[BLYP] NaLi2Nb3Rh3In3 in Imm2 (remark: doubtful): conduction-band effective mass = 0.22 m_e
[hybrid DFT (HSE06)] ordered Mg1.5Hg0.5OS in C2: conduction-band effective mass = 0.26 m_e
[N12] MgAgInSe3 in Cm: conduction-band effective mass = 0.09 m_e
[HSE06+D3(BJ)] ZrTi2Sn2S10 in C2/m: conduction-band effective mass = 0.55 m_e
[DFT (PBEsol)] In3P2As in Cc (remark: doubtful: the gap is so narrow that the bands may be inverted): conduction-band effective mass = 0.02 m_e
[DFT (r2SCAN)] ordered MgSe0.5Te0.5 in R-3m: conduction-band effective mass = 0.26 m_e
[DFT (PBEsol)] Ag4C4N4TeS3 in Pm: conduction-band effective mass = 0.61 m_e
[r2SCAN+D3(BJ)-ATM] Al2Ga4P5As in P1: conduction-band effective mass = 0.40 m_e
[DFT (r2SCAN)] In3Al2B3P8 in P222 (remark: doubtful): conduction-band effective mass = 0.29 m_e
[DFT (PBEsol)] MgLa2ZrO6 in P21/c (remark: doubtful): conduction-band effective mass = 2.67 m_e
[r2SCAN+D3(BJ)-ATM+SOC] ordered In0.5Ga0.5S0.5Te0.5 in R3m: conduction-band effective mass = 0.16 m_e
[r2SCAN+D3(BJ)] SiS2 in P42/nmc: conduction-band effective mass = 0.39 m_e